| Crystal | Symmetry | Case | Theory | Cell volume per atom [Å^3/atom] |
|---|---|---|---|---|
| Sr₂PtNiO₆ | No. 148 | (112̄0)-plane biaxial strain: -1% | r2SCAN | 11.6 |